Crystal, Symmetry, System, Method, Result
Sr4SnTe5, "I4/mmm, No. 139", -1.5% uniaxial strain along [001], MACE-MPA-0 (machine-learned potential), E_strain 2.279 meV atom⁻¹; applied uniaxial stress (σ > 0 for tension) -1.348 GPa
Mg4GeSe5, "I4/m, No. 87", "+1.5% biaxial strain in the (001) plane, other dimensions held", DFT (PBEsol), E_strain 4.525 meV atom⁻¹; ⟨σ_∥⟩ (tension positive) 2.250 GPa
In5GaSe3S3, P3m1, +1.5% biaxial strain in the (0001) plane, r²SCAN+D3(BJ), E_strain 3.592 meV atom⁻¹; ⟨σ_∥⟩ (tension positive) 1.383 GPa
B3N2P, "I-4m2, No. 119", +0.75% biaxial strain in the (110) plane, GAM, E_strain 1.488 meV atom⁻¹; ⟨σ_∥⟩ (tension positive) 4.632 GPa